Calculated properties

DD-PBE0 on HSE06 geometries predicts that Sr on Hf's site next to Ta on Hf's site in monoclinic HfO2 (P21/c) (charge -2, spin 1/2, about C1 symmetry, nucleus: O with 3 Hf at 2.06 to 2.33 Å and 1 Ta at 2.29 Å, 2.29 Å from the atom with the most spin) has an isotropic ¹⁷O hyperfine constant A_iso of -0.35 MHz, a ¹⁷O dipolar hyperfine coupling T (A∥ = a_iso + 2T) of -3.52 MHz and an integrated spin magnetization in the atom's Voronoi volume of 0.037 electrons.
r2SCAN on HSE06 geometries gives a substitutional Si impurity at the Al site neighboring a substitutional Ge impurity at the Al site in alpha-alumina (R-3c) (charge +1, spin 1/2, about C1 symmetry, nucleus: O with 3 Al at 1.85 to 1.98 Å and 1 Ge at 1.95 Å, 1.95 Å from the atom with the most spin) (remark: this charge is never the stable one; in a test radical the isotropic part was over 25% off the all-electron value) an isotropic ¹⁷O hyperfine constant A_iso of -152 MHz and a ¹⁷O dipolar hyperfine coupling T (A∥ = a_iso + 2T) of -21.2 MHz.
DFT-HSE06 gives F on O's site next to F on O's site in MgO (Fm-3m) (charge +1, spin 1/2, about D2h symmetry, nucleus: O with 6 Mg at 2.09 to 2.14 Å, 2.09 Å from the atom with the most spin, mean of 4 alike) (remark: this charge is never the stable one) an isotropic ¹⁷O hyperfine constant A_iso of -81.5 MHz, a ¹⁷O dipolar hyperfine coupling T (A∥ = a_iso + 2T) of -2.86 MHz, an integrated spin magnetization in the atom's Voronoi volume of 0.034 electrons, a Ns↑ − Ns↓ in the atom's PAW sphere of 0.009 electrons and a PAW-sphere p spin population of the atom of 0.012 electrons.
DFT-HSE06 predicts that Zn on Ti's site in rutile TiO2 (P42/mnm) (charge -1, spin 1/2, about Cs symmetry, nucleus: O with 3 Ti at 1.91 to 2.04 Å, 2.77 Å from the atom with the most spin, mean of 2 alike) (remark: this charge is never the stable one) has an isotropic ¹⁷O hyperfine constant A_iso of -3.08 MHz, a ¹⁷O dipolar hyperfine coupling T (A∥ = a_iso + 2T) of -3.25 MHz, a ¹⁷O nuclear quadrupole coupling e²Qq/h of 1.74 MHz, an asymmetry of the EFG tensor of 0.75, an integrated spin magnetization in the atom's Voronoi volume of 0.017 electrons and a PAW-sphere p spin population of the atom of 0.015 electrons.